- wurtzite AlN (space group P63mc), Be on Al's site next to Ge on Al's site, charge +1, spin 1/2, about C1 symmetry, nucleus: Be with 3 N at 1.70 to 1.77 Å, part of the defect, 2.56 Å from the atom with the most spin: HSE principal ⁹Be hyperfine value (smallest in size) 0.32 MHz, principal ⁹Be hyperfine value (middle in size) 2.15 MHz, principal ⁹Be hyperfine value (largest in size) 2.21 MHz